* cobalt (Co) (P63/mmc, no. 194), randomly located boron interstitial defects (B_i), 3.1 per 100 host sites, ferromagnetic initial configuration: PBEsol density of states at the Fermi level 0.84 states/(eV atom)